Computed values

A sheet of TiSnS2Se2 (P2/m) (1 layer) was studied in GGA-PBEsol, where its mean density of states in a window of roughly ±0.2 eV centred on E_F equals 0.223 states/eV per atom. Within SevenNet-0 (machine-learned potential), VNbTa2N4 (Amm2, #38) is found to have an E_f of -0.97 eV atom⁻¹. Within GGA-PBE, Al4Cu (I4/mmm, #139) is found to have a lattice parameter a of 2.838 Å and a unit-cell parameter c of 19.05 Å. Within WC, the (100) face of NiFeMn (I4mm, #107) (3.6 Å thick layer) is found to have a net spin moment of 2.29 μB per atom.